Calculations on a near-interface V_O–N defect in the a-Al2O3/β-Ga2O3(-201) stack (1.1 Å into the amorphous Al2O3 from interface 1) with DFT-HSE06 (remark: one site in one model; this method missed its lab check) yield a thermodynamic transition level ε(+2/0) relative to the β-Ga2O3 VBM of 1.96 eV and a thermodynamic transition level ε(0/-1) relative to the β-Ga2O3 VBM of 3.06 eV.